PBEsol run on rutile TiO2 with 2 Al for Ti and 1 O vacancy in 8 formula units, lowest arrangement found, (110) film strained 50% of the way to the lattice of IrO2, space group Cm (remark: not checked against measurements; the film keeps a shear from its dopants' order) finished: in-plane strain imposed via the basal lattice parameter (positive = tensile) = -0.83 %, in-plane epitaxial strain applied through c (positive for tension) = 3.51 %
PBEsol run on rutile TiO2 with 2 Y for Ti and 1 O vacancy in 8 formula units, lowest arrangement found, (101) film clamped to the lattice of MoO2, space group P1 (remark: not checked against measurements; the film keeps a shear from its dopants' order) finished: in-plane strain imposed via the basal lattice parameter (positive = tensile) = 2.06 %, in-plane epitaxial strain applied through c (positive for tension) = -11.12 %